Computed values

We ran hybrid DFT (HSE06) on BAl2As3 (P3m1, No. 156) (remark: doubtful: it includes the strain energy of another functional's geometry) and found that its formation enthalpy is -0.25 eV per atom. When Rh2Zr (P63/mmc, No. 194) is calculated with DFT (r2SCAN), the formation enthalpy is -0.79 eV per atom. When Ga3As3Te4Se2 (P-1) is calculated with DFT (PBEsol), the formation enthalpy is -0.10 eV per atom. When ordered HfS1.5Se0.5 (Pm, No. 6) is calculated with r2SCAN+rVV10, the formation enthalpy is -1.80 eV per atom.